DFT-r2SCAN gives iron at a substitutional site in osmium (Os) (P63/mmc) a Bader charge on Fe of 0.57 e, a local magnetic moment on Fe of 2.53 Bohr magnetons, a relaxation volume ΔV_rel of -1.9 Å^3 and a shortest Fe-Os interatomic distance of 2.66 angstrom.